niobium tungsten telluride (NbWTe4) (No. 10) by rVV10 => DOS within ~0.2 eV of EF 0.598 states/eV per atom, shear modulus (VRH average) 24.35 GPa, VRH Young's modulus 59.87 GPa, isotropic Poisson ratio (VRH) 0.230